r2SCAN+rVV10 predicts that monoclinic SrSb2S4 (No. 9) has a theoretical least direct gap with spin-orbit coupling of 1.87 eV.
r²SCAN predicts that BiNi9TeS8 (P4/mmm) has a bulk modulus of 95 GPa.